[WC] hexagonal ordered Hf0.5Zr0.5C (#187): density of states within about 0.4 eV of the Fermi level = 0.171 states/eV per atom
[RPBE] HfTiN2 (P-6m2): density of states within about 0.4 eV of the Fermi level = 0.265 states/eV per atom
[r2SCAN] monoclinic MnSSe (#10): density of states within about 0.4 eV of the Fermi level = 0.252 states/eV per atom, spin polarisation near the Fermi level = 47.34 %, largest spin moment on one atom = 3.135 μB
[LDA] tetragonal ordered RuCoZnSi0.5Ge0.5 (#115), m/n superlattice, m = 1, n = 1: density of states within about 0.4 eV of the Fermi level = 0.457 states/eV per atom
[PBEsol] tetragonal CoCuAl2 (#123): density of states within about 0.4 eV of the Fermi level = 0.411 states/eV per atom, spin polarisation near the Fermi level = -0.42 %, largest spin moment on one atom = 0.457 μB
[r2SCAN] PtRuNi2Si4 (Pm): density of states within about 0.4 eV of the Fermi level = 0.294 states/eV per atom
[rev-vdW-DF2] rocksalt hafnium nitride: density of states within about 0.4 eV of the Fermi level = 0.300 states/eV per atom, shear modulus (Hill average) = 166.5 GPa, Young's modulus (Hill average) = 417.6 GPa, elastic constant C11 = 631.1 GPa, elastic constant C12 = 109.0 GPa, elastic constant C44 = 122.2 GPa; vs measured: shear modulus 141 GPa (isotropic average), Young's modulus 464 GPa (NaCl type), C11 679 GPa (rock salt), C12 119 GPa (rock salt), C44 150 GPa (rock salt)
[PW91] Ta6SnSb (Pm-3), 1 + 1 superlattice (remark: doubtful): density of states within about 0.4 eV of the Fermi level = 0.678 states/eV per atom